DFT results

formula, symmetry, case, theory, result
HfCoAl₅, "P4/mmm, No. 123", "neutral aluminum on the hafnium site (AlHf), supercell of 28 atoms", DFT (r2SCAN), N(E) within ~0.4 eV of EF 0.347 states/eV per atom
Ir₂CoPt (112̄0), "R3m, No. 160", thickness t = 6.7 Å, hybrid DFT (HSE06), N(E) within ~0.2 eV of EF 0.489 states/eV per atom; spin polarisation of the electronic states near the Fermi level 7.87 %; largest local spin magnetic moment μ_spin 2.450 μ_B
Pt₃AuPd₂Cu₆, "I4mm, No. 107", -, PET-OMat-S (machine-learned potential), E_f -0.12 eV atom⁻¹
orthorhombic ruthenium diboride, -, "silicon substituting for ruthenium (SiRu), substitution level 1/8", PET-MAD-S 1.6 (machine-learned potential), ΔE_sub 3.25 eV